[PBEsol ΔSCF on r²SCAN+rVV10 geometries] pristine ruthenium (0001) substrate, Cl atom (bonded to W, and to Ru of the surface; one of 2 alike) of intact adsorbed WCl5, adsorbate coverage of 0.99 per nm² (remark: its lab check passed, but had no case like this; at best metastable, as a reacted form is lower): chlorine 2p3/2 electron binding energy below the Fermi level after calibration against a single experimental peak = 198.95 eV